Calculated properties

We ran r2SCAN on a Ga atom (bonded to 4 O at 1.83 to 1.86 Å) in InGaZnO4 (amorphous, quench rate = 3 K/ps) (pristine, quenched model 1) (remark: such values missed their lab check; a learned potential made the glass) and found that its quadrupole coupling C_Q of ⁷¹Ga is -17.1 MHz and its field-gradient asymmetry η is 0.24.